- zinc-blende InP, Sn_{In}–Vac_{P} pair, charge +1, spin 1/2, about Cs symmetry, nucleus: P with 3 In at 2.56 to 2.57 Å and 1 Sn at 2.61 Å, 4.91 Å from the atom with the most spin, mean of 2 alike: HSE06 (remark: this charge is never the stable one; the isotropic part lacks core polarization) ³¹P A-tensor principal component of least magnitude 107 MHz, intermediate-magnitude principal value of the ³¹P hyperfine tensor 108 MHz, largest-magnitude principal value of the ³¹P hyperfine tensor 153 MHz
- zinc-blende GaP in F-43m, #216, Vac_{Ga}–H_{i} pair, charge -1, spin 1/2, about Cs symmetry, nucleus: P with 3 Ga at 2.32 to 2.34 Å, 3.67 Å from the atom with the most spin, mean of 2 alike: HSE06 (remark: the isotropic part lacks core polarization) ³¹P A-tensor principal component of least magnitude 87.7 MHz, intermediate-magnitude principal value of the ³¹P hyperfine tensor 89.0 MHz, largest-magnitude principal value of the ³¹P hyperfine tensor 138 MHz